Calculated properties

We ran r2SCAN+rVV10 on a slab model of the orthorhombic Pca21 HfO2 (101) surface (free-standing, 8 cation layers) (polar c axis, 1×2 supercell, 1 OH⁻ adsorbed on the positive surface and as many H⁺ on the negative surface per 73 Å² cell) (remark: not checked against measurements) and found that its average cation Bader charge in cation layer 7 (counted from the positive polar surface) is 2.65 e and its average cation Bader charge in cation layer 8 (counted from the positive polar surface) is 2.59 e.

We ran r2SCAN+rVV10 on a slab model of the monoclinic ZrO2 (011) surface (P21/c, free-standing, 16 cation layers) (clean slab) (remark: not checked against measurements) and found that its average Bader charge per cation in cation layer 7 from each surface, both sides averaged is 2.67 e and its average Bader charge per cation in cation layer 8 from each surface, both sides averaged is 2.67 e.

We ran r2SCAN+rVV10 on a slab model of the monoclinic Hf0.5Zr0.5O2 (011) surface (P21/c, free-standing, 8 cation layers) (alternating Hf/Zr layers, coverage of 4 H2O per 38 Å² surface cell on each side) (remark: not checked against measurements; some molecules are loosely bound and turn easily; sensitive to the arrangement of H) and found that its mean cation Bader charge Q_B in cation layer 7 from the higher-vacuum-level side is 2.67 e and its mean cation Bader charge Q_B in cation layer 8 from the higher-vacuum-level side is 2.69 e.